Simulation summary

[HSE06 + SOC] AlAs/GaAs heterojunction on a (110) GaAs substrate: electron barrier from the first layer into the second = -0.082 eV, hole barrier from the first layer into the second = -0.582 eV, calculated first layer's gap = 1.969 eV, calculated second layer's gap = 1.304 eV [measured: the interface of AlAs with GaAs: valence band offset = 0.55 eV (GaAs's edge is the higher, GaAs/AlAs superlattice, approximate, photoluminescence); the interface of GaAs with AlAs: conduction band offset = 0.29 eV (AlAs's edge is the higher, 300 K)]
[HSE06 + SOC] GaN/AlGaN (Al fraction 0.1875) heterojunction on a (0001) Al₀.₁₈₇₅Ga₀.₈₁₂₅N substrate: electron barrier from the first layer into the second = 0.206 eV, calculated first layer's gap = 3.251 eV, calculated second layer's gap = 3.603 eV
[a dielectric-dependent hybrid + SOC] β-Al0.75Ga1.25O3/β-Al0.25Ga1.75O3 on β-Al0.25Ga1.75O3(001): electron barrier from the first layer into the second = -0.448 eV, calculated first layer's gap = 5.806 eV, calculated second layer's gap = 5.297 eV
[HSE06 + SOC] InAs/InGaAs (In fraction 0.5) heterojunction on a (110) InAs₀.₅₆₂₅P₀.₄₃₇₅ substrate: electron barrier from the first layer into the second = -0.025 eV, hole barrier from the first layer into the second = 0.023 eV, calculated first layer's gap = 0.354 eV, calculated second layer's gap = 0.352 eV
[HSE06 + SOC] InAlSb (In fraction 0.9375)/InAsSb (Sb fraction 0.875) heterojunction on a (001) InSb substrate (remark: a layer has next to no gap): electron barrier from the first layer into the second = -0.247 eV, hole barrier from the first layer into the second = -0.009 eV, calculated first layer's gap = 0.160 eV, calculated second layer's gap = -0.097 eV
[HSE06 + SOC] CdMgS (Cd fraction 0.0625)/Al₀.₁₈₇₅Ga₀.₈₁₂₅P₀.₅Sb₀.₅ heterojunction on a (110) Ge substrate (remark: this method failed a lab check: barrier for electrons): electron barrier from the first layer into the second = -0.277 eV
[a dielectric-dependent hybrid + SOC] SrZrO₃/Ba₀.₅Sr₀.₅ZrO₃ heterojunction on a (001) SrZrO₃ substrate (remark: this method failed a lab check: barrier for electrons): electron barrier from the first layer into the second = -0.379 eV
[HSE06 + SOC] Zn₀.₂₅Mg₀.₇₅Se₀.₈₇₅Te₀.₁₂₅/InP heterojunction on a (110) InP substrate (remark: this method failed a lab check: barrier for electrons): electron barrier from the first layer into the second = -0.619 eV
[a dielectric-dependent hybrid + SOC] β-AlIn0.25Ga0.75O3/β-Ga2O3 on β-Ga2O3(001): electron barrier from the first layer into the second = -0.528 eV, calculated first layer's gap = 5.706 eV, calculated second layer's gap = 5.041 eV
[HSE06 + SOC] InP/Hg₀.₂₅Mg₀.₇₅S₀.₀₆₂₅Se₀.₉₃₇₅ heterojunction on a (110) InP substrate (remark: this method failed a lab check: barrier for electrons): electron barrier from the first layer into the second = 0.100 eV
[HSE06 + SOC] In₀.₁₂₅Al₀.₁₈₇₅Ga₀.₆₈₇₅As/InGaP (In fraction 0.25) heterojunction on a (001) GaAs substrate: electron barrier from the first layer into the second = 0.210 eV, hole barrier from the first layer into the second = 0.325 eV, calculated first layer's gap = 1.384 eV, calculated second layer's gap = 1.919 eV
[HSE06 + SOC] SiGe (Ge fraction 0.40625)/Ge heterojunction on a (110) Ge substrate: electron barrier from the first layer into the second = 0.205 eV, hole barrier from the first layer into the second = -0.359 eV, calculated first layer's gap = 0.870 eV, calculated second layer's gap = 0.716 eV
[HSE06 + SOC] InAs/AlAsSb (Sb fraction 0.6875) heterojunction on a (001) InAs substrate: electron barrier from the first layer into the second = 1.200 eV, hole barrier from the first layer into the second = -0.099 eV, calculated first layer's gap = 0.300 eV, calculated second layer's gap = 1.401 eV
[a dielectric-dependent hybrid + SOC] Ba₀.₅Pb₀.₅Hf₀.₂₅Ti₀.₇₅O₃/La₀.₅Bi₀.₅InO₃ heterojunction on a (001) La₀.₅Bi₀.₅InO₃ substrate (remark: this method failed a lab check: barrier for electrons): electron barrier from the first layer into the second = 1.218 eV
[a dielectric-dependent hybrid + SOC] β-Al1.25Ga0.75O3/β-AlGaO3 on β-AlGaO3(−201): electron barrier from the first layer into the second = -0.213 eV, calculated first layer's gap = 6.646 eV, calculated second layer's gap = 6.335 eV
[a dielectric-dependent hybrid + SOC] SrHf₀.₇₅Ti₀.₂₅O₃/SrSn₀.₅Ge₀.₅O₃ heterojunction on a (001) SrHf₀.₇₅Ti₀.₂₅O₃ substrate (remark: this method failed a lab check: barrier for electrons): electron barrier from the first layer into the second = -1.629 eV